Computed values

- gaseous CCl3Br⁺, doublet, in loosely held pieces, cation of: bromotrichloromethane: ωB97X-D3(BJ) closest C-Cl distance 1.639 Å, r(C-Br) 3.463 Å